Computed values

At the GFN1-xTB (tight binding) level, B$_{2}$NP [P3m1, No. 156] (+1% uniaxial strain along [0001]) shows a lowest q = 0 optical phonon frequency ν$_{opt}$ (minus sign if imaginary) of 270.3 cm^-1.